Calculated properties

At the r2SCAN level, Fr2Tl2I3Br [No. 6] (+2% [001] uniaxial strain, lateral dimensions fixed) shows a frequency of the lowest Γ-point optical mode (negative values denote imaginary frequencies) of 12.99 cm-1.
At the PBEsol level, PbSiGe2 [No. 12] shows a frequency of the lowest Γ-point optical mode (negative values denote imaginary frequencies) of 30.61 cm-1.
According to optB88-vdW, PtNiS4 [No. 12] has a frequency of the lowest Γ-point optical mode (negative values denote imaginary frequencies) of 138.9 cm-1.
According to r²SCAN+D3(BJ)-ATM, Li2SiS3 [Cmc21] has a frequency of the lowest Γ-point optical mode (negative values denote imaginary frequencies) of 93.12 cm-1, a ⟨ε∞⟩ of 4.100 and a long-wavelength index of refraction (isotropic average) of 2.025.
According to HSE06, Ba2ZrTiN4 [No. 99] (ε_biax = -1.2% in the (001) plane) has a frequency of the lowest Γ-point optical mode (negative values denote imaginary frequencies) of 79.60 cm-1.
At the PET-OMAD-S+D3(BJ) (machine-learned potential) level, Ag3AuTe2 [No. 155] shows a frequency of the lowest Γ-point optical mode (negative values denote imaginary frequencies) of -38.81 cm-1.
According to HSE06, Ba2Hg3Ga [No. 25] (in the unit cell of Ba2Ag3Ga) has a frequency of the lowest Γ-point optical mode (negative values denote imaginary frequencies) of 46.60 cm-1.
According to PET-OMat-S+D3(BJ) (machine-learned potential), Zn2SiO4-III [No. 62] ([001], [010] shear strain component = +3%) has a frequency of the lowest Γ-point optical mode (negative values denote imaginary frequencies) of 67.90 cm-1.
According to PBEsol, Ga4AsSb3 [No. 121] has a frequency of the lowest Γ-point optical mode (negative values denote imaginary frequencies) of 55.22 cm-1.
According to PBEsol, Hf2PdNi3Al2 [No. 115] has a frequency of the lowest Γ-point optical mode (negative values denote imaginary frequencies) of 65.31 cm-1.
According to PBEsol+D3, NaSrBi [No. 216] has a frequency of the lowest Γ-point optical mode (negative values denote imaginary frequencies) of 112.8 cm-1.
According to r2SCAN, Ga4AlAs2Bi3 [No. 44] (remark: metallic, and in good metals electrons carry most of the heat; the lattice part leaves out scattering by electrons, so may be too high) has a frequency of the lowest Γ-point optical mode (negative values denote imaginary frequencies) of 35.85 cm-1, a directionally averaged lattice thermal conductivity κL at 300 K of 9.995 W/m-K and a mean κ_lat of the monoisotopic crystal at T = 300 K of 10.06 W/m-K.